Simulation summary

Formula & Case & Method & Remark & Result \\
\hline
Ir(111)-(2×2)-O (θ = 1/4, fcc sites) & C atom (bonded to N and 3 C) of intact adsorbed tBuNH2, surface coverage 0.98 nm⁻² & r2SCAN ΔSCF on r2SCAN+rVV10 geometries & not checked against measurements & core-level C 1s binding-energy shift (relative to C bonded to N and 3 C in gaseous tBuNH2, after adding the adsorbate-free surface's work function) 0.05 eV; initial-state part of the C 1s shift (relative to C bonded to N and 3 C in gaseous tBuNH2, after adding the adsorbate-free surface's work function) 1.91 eV; final-state (screening) part of the C 1s shift (relative to C bonded to N and 3 C in gaseous tBuNH2, after adding the adsorbate-free surface's work function) -1.86 eV \\
bare, unpassivated NiSi(010) (space group No. 62, Pnma setting, b shortest) & C atom (bonded to 3 H and N; one of 8 alike) of intact adsorbed Hf(NMe2)4, surface coverage 0.44 nm⁻² & PBEsol ΔSCF on r2SCAN+rVV10 geometries & not checked against measurements; the thin slab distorts; the surface is metastable, as it has a lower form; partly dissociated, with a bond stretched by over 18%; a charge-transfer final state, so the main line may lie higher & core-level C 1s binding-energy shift (relative to C bonded to 3 H and N in gaseous Hf(NMe2)4, a mean over 8 such atoms, after adding the adsorbate-free surface's work function) -0.16 eV \\
hydroxylated α-Al2O3(0001), with 15.3 bridging OH per nm² & C atom (in a molecule with no bond to the surface; bonded to 2 H, O and C) of intact adsorbed SiMe3(OEt), coverage 0.73 per nm² & PBEsol ΔSCF on r2SCAN+rVV10 geometries & not checked against measurements & core-level C 1s binding-energy shift (relative to C bonded to 2 H, O and C in gaseous SiMe3(OEt)) -0.82 eV \\
Si(100)-(2×1), with one Cl on each dimer atom & C atom (in CH3; bonded to 3 H, and to Si of the surface) of reacted AlMeCl2 (split into AlCl3 (with Cl from the slab, with no bond to the surface) and CH3 (on Si)), coverage 0.85 per nm² & r2SCAN ΔSCF on r2SCAN+rVV10 geometries & not checked against measurements; other products may be lower & core-level C 1s binding-energy shift (relative to C bonded to 3 H and Al in gaseous AlMeCl2) -0.73 eV; initial-state part of the C 1s shift (relative to C bonded to 3 H and Al in gaseous AlMeCl2) 1.39 eV; final-state (screening) part of the C 1s shift (relative to C bonded to 3 H and Al in gaseous AlMeCl2) -2.12 eV \\
hydroxylated (001) surface of monoclinic HfO$_{2}$ with 7.6 bridging OH groups per nm² & C atom (in C4H12HfN2; bonded to 3 H and N; one of 4 alike) of the adsorbed product of the step O-H* + O-Hf(NMe2)3* → (O)2Hf(NMe2)2* + HNMe2 (earlier: Hf(NMe2)4 binds at O-H and loses NMe2 as HNMe2), surface coverage 0.95 nm⁻² & HSE06 ΔSCF on r2SCAN+rVV10 geometries & not checked against measurements; the product may have lower forms & core-level C 1s binding-energy shift relative to C bonded to 3 H and N in gaseous Hf(NMe2)4, a mean over 8 such atoms -0.34 eV \\
low-cristobalite SiO$_{2}$ (101) facet terminated by single silanols at 4.9/nm² & C atom (in C2H6ClO3Si; bonded to 3 H and O) of the adsorbed product of the step O-SiMe2Cl* + O3 → O-SiMeCl(OOOMe)* (earlier: SiMe2Cl2 binds at O-H and loses Cl as HCl), surface coverage 0.61 nm⁻² & PBEsol ΔSCF on r2SCAN+rVV10 geometries & not checked against measurements; the product may have lower forms & core-level C 1s binding-energy shift (relative to C bonded to 3 H and Si in gaseous SiMe2Cl2) 1.64 eV \\
clean (001)-oriented C54 TiSi$_{2}$ surface & C atom (bonded to O and Co, and to 2 Si and Ti of the surface; one of 4 alike) of intact adsorbed dicobalt hexacarbonyl tert-butylacetylene, surface coverage 0.64 nm⁻² & PBEsol ΔSCF on r2SCAN+rVV10 geometries & not checked against measurements; the thin slab distorts; the surface is metastable, as it has a lower form; partly dissociated, with a bond stretched by over 18% & core-level C 1s binding-energy shift (relative to C bonded to O and Co in gaseous CCTBA, a mean over 6 such atoms, after adding the adsorbate-free surface's work function) -4.64 eV \\
bare (0001) face of beta-Si$_{3}$N$_{4}$ & C atom (bonded to 3 H and N; C-N 1.49 Å; one of 7 alike) of intact adsorbed Sn(NMe2)4, surface coverage 0.67 nm⁻² & PBEsol ΔSCF on r2SCAN+rVV10 geometries & not checked against measurements; the surface is metastable, as it has a lower form & ΔE$_{B}$(C 1s) vs. gas-phase Sn[N(CH3)2]4 (C bonded to 3 H and N) 0.53 eV \\